Computed values

Compound & Case & Functional & Remark & Zn 2p3/2 BE (vs. E_vac of the adsorbate-free surface, one-point calibration to experiment) [eV] \\
\hline
hydroxylated wurtzite ZnO(0001) (5.6 bridging OH/nm²) & surface Zn atom (bonded to 3 O, and to Cl of the adsorbate; 1.4 Å below the adsorbate-free surface's top heavy atom; Zn-O 1.95 to 1.97 Å, Zn-adsorbate Cl 2.44 Å) beside intact adsorbed HfCl4, coverage 0.92 per nm² & PBEsol ΔSCF on r²SCAN+rVV10 geometries & its lab check passed, but had no case like this; the slab has an unscreened polarization field; the slab's own field lowers the top's lines by roughly 0.2 eV against the substrate's; its calibration, in a metal, may not carry over; a bond of the surface opens & 1024.76 \\